{"formula": "otherwise H-covered Si(110)", "case": "band of the Si-H stretch of SiH bonded to three Si (2 modes per cell) at the reacting site after the step SiH3Cl(g) → SiH3* + Cl* (at two bonded surface atoms (bare Si and bare Si)), 1.3 nm² cell", "xc": "DFT (PBEsol)", "remark": "the product may have lower forms", "mean bond distance of the stretching bonds [Å]": 1.506}
{"formula": "zirconium-doped β-Ga2O3 (C2/m) at a doping level of 9.5×10²⁰ cm⁻³ (2.5% of the gallium sites)", "case": "periodically repeated neutral dopants, site with 6 O neighbors, r2SCAN lattice constants of the pristine host, no SOC", "xc": "r2SCAN meta-GGA", "remark": "the same calculation in HSE06 missed its lab check", "m_opt,a of the pristine host under rigid-band electron doping to the same carrier concentration [m₀]": 0.436, "electron optical effective mass along b from the rigid bands of the pristine host at equal carrier density [m₀]": 0.424, "optical mass for E ⊥ ab in the rigid-band model of the undoped crystal at matched electron density [m₀]": 0.417}